Computed values

Formula & Functional & E − E(P3121) [meV/atom] \\
\hline
α-cristobalite SiO$_{2}$ & BKS (force field) & 56.81 \\